At the r²SCAN+rVV10 level, one Sc atom on a free-standing 1H-MoSe2 monolayer with an Se tetravacancy, two adjacent sites vacant in both the top and bottom faces (where the adatom comes to rest) shows a Sc Bader charge of 1.55 e, a Hirshfeld magnetic moment of Sc of 0.17 μ_B, a net magnetic moment (spin) of 3 μ_B, a minimum Sc–Se separation of 2.59 Å and a minimum Sc–Mo separation of 2.82 Å.